DFT results

According to ωB97M-V/SMD//B3LYP-D4 with 12 explicit outer waters, the aqueous equilibrium [Hf(C3H2O4)(OH)2(H2O)4] + C3H4O4 ⇌ [Hf(C3H2O4)2(H2O)3] + 3 H2O (ligand, in any protonation state: malonate) (remark: not checked against measurements, and ωB97M-V/SMD's mean absolute error on binding constants is 1.8 log units) has a log K_eq at 25 °C of 9.9 and a standard Gibbs energy of reaction (Δ_rG°) at 25 °C of -56.3 kJ/mol. At the ωB97M-V/C-PCM//B3LYP-D4 with no outer waters level, the ligand-exchange equilibrium [WOF4(OH)]⁻ + HF ⇌ [WOF5]⁻ + H2O in water (remark: not checked against measurements, and ωB97M-V/SMD's mean absolute error on binding constants is 8.1 log units) shows a log K_eq at 25 °C of 3.1. According to LC-ωPBE-D3(BJ)/SMD//B3LYP-D4 with no outer waters, the ligand exchange [WO(C6H4O2)(OH)2(H2O)] + C6H6O2 → [WO(C6H4O2)(C6H5O2)(OH)] + 2 H2O in water (ligand, in any protonation state: catecholate) (remark: not checked against measurements, and ωB97M-V/SMD's mean absolute error on binding constants is 8.1 log units) has a log K_eq at 25 °C of 0.8. According to ωB97M-V/C-PCM//B3LYP-D4 with no outer waters, the aqueous equilibrium [MoO4]²⁻ + H2O2 ⇌ [MoO3(O2)]²⁻ + H2O (ligand, in any protonation state: peroxide) (remark: not checked against measurements, and ωB97M-V/SMD's mean absolute error on binding constants is 8.1 log units) has a log K_eq at 25 °C of 3.4. According to ωB97M-V/C-PCM//B3LYP-D4 with no outer waters, the ligand-exchange equilibrium [MoO3(OH)]⁻ + C6H6O ⇌ [MoO3(C6H5O)]⁻ + H2O in water (ligand, in any protonation state: phenolate) (remark: not checked against measurements, and ωB97M-V/SMD's mean absolute error on binding constants is 8.1 log units) has a log K_eq at 25 °C of -2.1. At the LC-ωPBE-D3(BJ)/SMD//B3LYP-D4 with no outer waters level, the aqueous-phase ligand substitution step [RuO(H2O)5]²⁺ + H2O2 ⇄ [Ru(HO2)(OH)(H2O)4]²⁺ + H2O (ligand, in any protonation state: peroxide) (remark: not checked against measurements, and ωB97M-V/SMD's mean absolute error on binding constants is 8.1 log units) shows a log K_eq at 25 °C of 1.9. At the ωB97M-V/SMD//B3LYP-D4 with no outer waters level, the aqueous equilibrium [SiF4(OH)]⁻ + HF ⇌ [SiF5(H2O)]⁻ (remark: not checked against measurements, and ωB97M-V/SMD's mean absolute error on binding constants is 8.1 log units) shows a log K_eq at 25 °C of 4.4 and a standard Gibbs energy of reaction (Δ_rG°) at 25 °C of -25.3 kJ/mol. At the PBE0-D3(BJ)/SMD//B3LYP-D4 with 12 explicit outer waters level, the aqueous equilibrium [WO3(OH)]⁻ + H4SiO4 ⇌ [WO3(H3SiO4)]⁻ + H2O (ligand, in any protonation state: silicate) (remark: not checked against measurements, and ωB97M-V/SMD's mean absolute error on binding constants is 1.8 log units) shows a log K_eq at 25 °C of 2.5. At the DLPNO-CCSD(T)/CBS//B3LYP-D4 plus ωB97M-V/SMD solvation with no outer waters level, the ligand-exchange equilibrium [Ge(OH)5]⁻ + C3H4O4 ⇌ [Ge(C3H2O4)(OH)3(H2O)]⁻ + H2O in water (ligand, in any protonation state: malonate) (remark: not checked against measurements, and ωB97M-V/SMD's mean absolute error on binding constants is 8.1 log units) shows a log K_eq at 25 °C of 3.9. At the r2SCAN-D4/SMD//B3LYP-D4 with no outer waters level, the reaction [WF4(OH)(H2O)] + HF ⇌ [WF5(H2O)] + H2O in aqueous solution (remark: not checked against measurements, and ωB97M-V/SMD's mean absolute error on binding constants is 8.1 log units) shows a log K_eq at 25 °C of 2.5. At the ωB97M-V/C-PCM//B3LYP-D4 with no outer waters and a literature proton hydration energy level, the addition of H⁺ and Cl⁻ to neutral [Mo(OH)4(H2O)2] in water to form [MoCl(OH)3(H2O)2] with elimination of H2O (remark: not checked against measurements, and ωB97M-V/SMD's mean absolute error on binding constants is 8.1 log units) shows a log K_eq at 25 °C of 9.5. At the DLPNO-CCSD(T)/CBS//B3LYP-D4 plus ωB97M-V/SMD solvation with no outer waters level, the aqueous equilibrium [NbO(OH)4(H2O)]⁻ + C2H2O4 ⇌ [NbO(C2O4)(OH)2(H2O)]⁻ + 2 H2O (ligand, in any protonation state: oxalate) (remark: not checked against measurements, and ωB97M-V/SMD's mean absolute error on binding constants is 8.1 log units) shows a log K_eq at 25 °C of 20.3. According to PBE0-D3(BJ)/SMD//B3LYP-D4 with 12 explicit outer waters, the reaction [Sb(OH)3] + C2H2O4 ⇌ [Sb(C2O4)(OH)(H2O)] + H2O in aqueous solution (ligand, in any protonation state: oxalate) (remark: not checked against measurements, and ωB97M-V/SMD's mean absolute error on binding constants is 1.8 log units) has a log K_eq at 25 °C of 5.6. According to ωB97M-V/C-PCM//B3LYP-D4 with no outer waters, the aqueous equilibrium [VO2(OH)2]⁻ + H2O2 ⇌ [VO(O2)(OH)2]⁻ + H2O (ligand, in any protonation state: peroxide) (remark: not checked against measurements, and ωB97M-V/SMD's mean absolute error on binding constants is 8.1 log units) has a log K_eq at 25 °C of 5.2. According to ωB97M-V/SMD//B3LYP-D4 with 12 explicit outer waters, the addition of H⁺ and Cl⁻ to neutral [AsCl(OH)2] in water to form [AsCl2(OH)] with elimination of H2O (remark: not checked against measurements, and ωB97M-V/SMD's mean absolute error on binding constants is 1.8 log units) has a log K_eq at 25 °C of -6.2 and a standard Gibbs energy of reaction (Δ_rG°) at 25 °C of 35.6 kJ/mol. At the ωB97M-V/SMD//B3LYP-D4 with no outer waters and a literature proton hydration energy level, the aqueous equilibrium [GeCl3(OH)] + Cl⁻ + H⁺ ⇌ [GeCl4] + H2O (remark: not checked against measurements, and ωB97M-V/SMD's mean absolute error on binding constants is 8.1 log units) shows a log K_eq at 25 °C of 0.0 and a standard Gibbs energy of reaction (Δ_rG°) at 25 °C of 0.1 kJ/mol. According to PBE0-D3(BJ)/SMD//B3LYP-D4 with 12 explicit outer waters, the aqueous-phase ligand substitution step [Zr(OH)2(H2O)6]²⁺ + HF ⇄ [ZrF(OH)(H2O)6]²⁺ + H2O (remark: not checked against measurements, and ωB97M-V/SMD's mean absolute error on binding constants is 1.8 log units) has a log K_eq at 25 °C of 6.9. According to DLPNO-CCSD(T)/CBS//B3LYP-D4 plus ωB97M-V/SMD solvation with no outer waters and a literature proton hydration energy, the aqueous equilibrium [TeCl2(OH)2(H2O)] + Cl⁻ + H⁺ ⇌ [TeCl3(OH)(H2O)] + H2O (remark: not checked against measurements, and ωB97M-V/SMD's mean absolute error on binding constants is 8.1 log units) has a log K_eq at 25 °C of 4.6. At the ωB97M-V/SMD//B3LYP-D4 with 12 explicit outer waters plus a DLPNO-CCSD(T) correction found without them level, the reaction [WO2F(OH)(H2O)2] + HF ⇌ [WO2F2(H2O)2] + H2O in aqueous solution (remark: not checked against measurements, and ωB97M-V/SMD's mean absolute error on binding constants is 1.8 log units) shows a log K_eq at 25 °C of 3.9. According to ωB97M-V/SMD//B3LYP-D4 with 12 explicit outer waters plus a DLPNO-CCSD(T) correction found without them, the exchange equilibrium [Sn(OH)6]^2- + H2O2 <=> [Sn(HO2)(OH)5]^2- + H2O in aqueous medium (ligand, in any protonation state: peroxide) (remark: not checked against measurements, and ωB97M-V/SMD's mean absolute error on binding constants is 1.8 log units) has a log K_eq at 25 °C of 2.9. At the PBE0-D3(BJ)/SMD//B3LYP-D4 with no outer waters level, the aqueous equilibrium [WO3(OH)]⁻ + C3H4O4 ⇌ [WO2(C3H2O4)(OH)(H2O)]⁻ (ligand, in any protonation state: malonate) (remark: not checked against measurements, and ωB97M-V/SMD's mean absolute error on binding constants is 8.1 log units) shows a log K_eq at 25 °C of 3.3. According to LC-ωPBE-D3(BJ)/SMD//B3LYP-D4 with no outer waters and a literature proton hydration energy, the ligand exchange [Zr(OH)4(H2O)2] + HCO3⁻ + H⁺ → [Zr(CO3)(OH)2(H2O)3] + H2O in water (ligand, in any protonation state: carbonate) (remark: not checked against measurements, and ωB97M-V/SMD's mean absolute error on binding constants is 8.1 log units) has a log K_eq at 25 °C of 12.3. According to r2SCAN-D4/SMD//B3LYP-D4 with 12 explicit outer waters, the addition of neutral C3H4O4 to [Sb(OH)3] yielding [Sb(C3H2O4)(OH)(H2O)2] in aqueous medium (ligand, in any protonation state: malonate) (remark: not checked against measurements, and ωB97M-V/SMD's mean absolute error on binding constants is 1.8 log units) has a log K_eq at 25 °C of 1.6. At the LC-ωPBE-D3(BJ)/SMD//B3LYP-D4 with no outer waters level, the ligand-exchange equilibrium [MoO3(OH)]⁻ + H2O2 ⇌ [MoO2(O2)(OH)]⁻ + H2O in water (ligand, in any protonation state: peroxide) (remark: not checked against measurements, and ωB97M-V/SMD's mean absolute error on binding constants is 8.1 log units) shows a log K_eq at 25 °C of 3.7. According to ωB97M-V/SMD//B3LYP-D4 with no outer waters and a literature proton hydration energy, the H⁺-consuming reaction of aqueous [SbCl(OH)3]⁻ with Cl⁻ yielding [SbCl2(OH)2]⁻ + H2O (remark: not checked against measurements, and ωB97M-V/SMD's mean absolute error on binding constants is 8.1 log units) has a log K_eq at 25 °C of 8.6 and a standard Gibbs energy of reaction (Δ_rG°) at 25 °C of -49.0 kJ/mol. At the ωB97M-V/C-PCM//B3LYP-D4 with no outer waters level, the ligand exchange [TaO(OH)3(H2O)2] + C6H6O2 → [Ta(C6H4O2)(OH)3(H2O)] + 2 H2O in water (ligand, in any protonation state: catecholate) (remark: not checked against measurements, and ωB97M-V/SMD's mean absolute error on binding constants is 8.1 log units) shows a log K_eq at 25 °C of 10.3. At the r2SCAN-D4/SMD//B3LYP-D4 with no outer waters level, the addition of neutral HF to [ReO3(OH)(H2O)] yielding [ReO3F(H2O)2] in aqueous medium (remark: not checked against measurements, and ωB97M-V/SMD's mean absolute error on binding constants is 8.1 log units) shows a log K_eq at 25 °C of 3.9. According to PBE0-D3(BJ)/SMD//B3LYP-D4 with no outer waters and a literature proton hydration energy, the addition of H⁺ and Cl⁻ to neutral [WO(OH)3(H2O)2] in water to form [WOCl(OH)2(H2O)2] with elimination of H2O (remark: not checked against measurements, and ωB97M-V/SMD's mean absolute error on binding constants is 8.1 log units) has a log K_eq at 25 °C of 11.4. At the r2SCAN-D4/SMD//B3LYP-D4 with no outer waters level, the exchange equilibrium [MoO4]^2- + C2H2O4 <=> [MoO3(C2O4)]^2- + H2O in aqueous medium (ligand, in any protonation state: oxalate) (remark: not checked against measurements, and ωB97M-V/SMD's mean absolute error on binding constants is 8.1 log units) shows a log K_eq at 25 °C of 13.4. According to PBE0-D3(BJ)/SMD//B3LYP-D4 with 12 explicit outer waters, the formation of [Ge(C6H4O7)(OH)2(H2O)]²⁻ and 3 H2O from [Ge(OH)6]²⁻ and C6H8O7 in aqueous solution (ligand, in any protonation state: citrate) (remark: not checked against measurements, and ωB97M-V/SMD's mean absolute error on binding constants is 1.8 log units) has a log K_eq at 25 °C of 18.1. According to r2SCAN-D4/SMD//B3LYP-D4 with no outer waters, the aqueous equilibrium [SiO(H2SiO4)(OH)2]²⁻ + H4SiO4 ⇌ [SiO(H2SiO4)(H3SiO4)(OH)]²⁻ + H2O (ligand, in any protonation state: silicate) (remark: not checked against measurements, and ωB97M-V/SMD's mean absolute error on binding constants is 8.1 log units) has a log K_eq at 25 °C of 8.1. At the ωB97M-V/SMD//B3LYP-D4 with no outer waters level, the binding of C4H6O6 to [WO4]²⁻ in water to give [WO2(C4H3O6)(OH)(H2O)]²⁻ (ligand, in any protonation state: L-tartrate) (remark: not checked against measurements, and ωB97M-V/SMD's mean absolute error on binding constants is 8.1 log units) shows a log K_eq at 25 °C of 13.4 and a standard Gibbs energy of reaction (Δ_rG°) at 25 °C of -76.7 kJ/mol.